DFT results

crystal  symmetry  case  theory  remark  result
wurtzite-type AlN with lutetium substituted on 33.3% of the cation sites  -  unstressed single-domain crystal, disorder represented by a single Al32Lu16N48 quasirandom cell  LDA  not checked against measurements  elastic stiffness constant C11 283 GPa; elastic stiffness constant C12 145 GPa; elastic stiffness constant C13 134 GPa; elastic stiffness constant C33 217 GPa; elastic stiffness constant C44 87 GPa
a-SiO2 with a surface OH coverage of 4.1 per nm²  -  hexanethiol adsorbed, 1.45 nm² of surface per supercell  r2SCAN+rVV10  not checked against measurements; one patch of a glass that a learned potential made; the slab has a lower form  adsorption energy of the intact molecule, negative when bound -1.04 eV
AcBbA BcCaB structure of bilayer α-In2Se3 with octahedral sides out and tetrahedral sides in  -  biaxial strain of +1%, stacking sequence read from the bottom up, capital letters denote anions  r2SCAN+rVV10  not checked against measurements; a layer's own planes slip at some shifts, so it may keep its form only by symmetry  vertical separation between the closest atomic planes of neighboring layers 3.107 Å; electrostatic potential jump from the vacuum below to the vacuum above 3.8 mV; interlayer shear mode (SM) frequency for rigid layers 12.3 cm^-1; LB mode frequency (rigid-layer approximation) 21.3 cm^-1; avg. ESP at upper-layer atoms minus avg. ESP at lower-layer atoms 3.1 mV; sheet density of electrons donated by the lower layer to the upper layer 0.29 ×10¹² cm⁻²
amorphous In-Ga-Zn oxide (In:Ga:Zn = 1:1:2)  -  In atom (bonded to 5 O; to 6 O without the defect; 3.89 Å from the defect) at interstitial H (charge -1; as a hydroxyl; nearest metals Ga at 2.5 Å, In at 2.7 Å, Ga at 2.8 Å, In at 3.0 Å and Zn at 3.1 Å)  r2SCAN  not checked against measurements; a learned potential made the glass; the structure isn't a minimum in HSE06; metals trap two of the electrons, and in HSE06 such forms are almost never as stable as charge +1; includes a lasting rearrangement of the glass; without the cell's charged background, about 0.2 eV higher per unit of positive charge; with the core hole its sign may differ  initial-state In 1s binding energy relative to the average for indium in the defect-free film -0.15 eV; In 1s binding energy shift in the initial-state approximation, relative to the same atom without the defect 0.22 eV
reaction of adsorbed BCl with adsorbed H to form adsorbed HCl and adsorbed B on molybdenum (321)  -  -  RPBE//rev-vdW-DF2  only an estimate, as no saddle converged  activation barrier with respect to the separately adsorbed reactants 2.99 eV
Rh  Fm-3m  V on Rh's site at the coherent twin boundary on (111)  RPBE on r2SCAN geometries  not checked against measurements  E_seg at the site nearest the fault plane, negative for binding -0.062 eV; ΔE_seg (most favorable site near the fault, negative = segregation favored) -0.087 eV
an isolated pair of neutral F atoms  -  lowest electronic state found, relative to the separate atoms  scalar-relativistic MP2  not checked against measurements  interatomic potential at 0.8 Å 28.32 eV; interatomic potential at 0.9 Å 13.41 eV; interatomic potential at 1 Å 5.462 eV; interatomic potential at 1.1 Å 1.317 eV; interatomic potential at 1.2 Å -0.727 eV; interatomic potential at 1.3 Å -1.593 eV
the reaction AlClI* → AlCl* + I* on Al-terminated Al3Ti(110)  -  -  r2SCAN+rVV10//rev-vdW-DF2  this method puts whole depositions too far uphill  surface reaction energy ΔE, each adsorbate in its own cell 0.24 eV
the reaction Ir(MeCp)(cod)(g) + 9/2 CH3CH2OH(g) → Ir(s) + 9/2 CH3CHO(g) + 7 C2H4(g)  -  cod: 1,5-cyclooctadiene  ωB97M(2) with measured sublimation enthalpies  the same calculation in ωB97M-V missed its lab check  ΔHr at 298 K 6.22 eV
cyclo[C(CHCH3)CHCHCHCH](ads) on NiSi(111), Ni/Si-terminated  -  -  rev-vdW-DF2  this method missed its lab check  adsorption energy (negative values indicate binding) -2.38 eV; formation energy (reference species: CH4(g), H2(g)) 5.90 eV
the reaction Al(CH3CH(CH2)CH3)2(Me-amd)* → Al(CH3CH(CH2)CH3)2* + Me-amd* on Al/Ir-terminated IrAl(110)  -  Me-amd: N,N'-dimethylacetamidinate  r2SCAN+rVV10//rev-vdW-DF2  the same calculation in rev-vdW-DF2 missed its lab check; the saddle has no imaginary mode on a rigid slab  forward activation barrier from the adsorbed reactant 0.11 eV; TS energy vs. gas-phase reactant -2.56 eV
Al(110) slab, initially bare, with I surface coverage of 2.2 atoms per square nanometre  -  reaction 1/2 I2(g) → I(surface), periodic surface cell, 0.90 nm² in area  RPBE//r2SCAN+rVV10  r2SCAN+rVV10 missed its lab check  mean reaction energy between zero coverage and this coverage -1.30 eV; interval-averaged reaction energy (coverage from 1.1/nm² to the current coverage) -1.31 eV
gaseous BFI⁻  -  singlet, anion of: fluoroiodoboron  ωB97X-D3(BJ)  -  B partial atomic charge (Hirshfeld) -0.14 e; F partial atomic charge (Hirshfeld) -0.16 e; I partial atomic charge (Hirshfeld) -0.70 e
reaction CaCl2(g) → CaCl(g) + Cl(g)  -  -  r2SCAN-D4//ωB97X-D3(BJ)  not checked against measurements  bond strength (BDE, 0 K) 4.98 eV
reaction Ru(CH2CHCH2)2(cod)* + O* → Ru(CH2CHCH2)(CH2CHCH)(cod)* + OH* on Ru(0001)  -  cod: 1,5-cyclooctadiene  harmonic transition-state theory on RPBE//rev-vdW-DF2  a lower path, on which other bonds change too, may exist  log10 k_fwd (s⁻¹ per site, unit coverages) at 200 °C 1.5; log10 k_fwd (s⁻¹ per site, unit coverages) at 300 °C 3.6; log10 k_fwd (s⁻¹ per site, unit coverages) at 400 °C 5.1; lg(k_rev/s⁻¹) at 300 °C, site-normalised, unit coverages -3.6
cleavage by aqueous H3PO4 of the Si–N bond of Si(NH2)2-NH in cyclic Si(NH2)2NH(SiH2NH)2, a cluster model for silicon nitride  -  plus 3 explicit H2O, etchant conc. 1 M, proceeding associatively  ωB97M-V/SMD//B3LYP-D4  this method missed its lab check; in ωB97M-V/SMD it lies below a neighboring minimum, so is no barrier from that side  TS2 free energy referenced to the free reactants (H-transfer step, T = 25 °C) -16.4 kJ/mol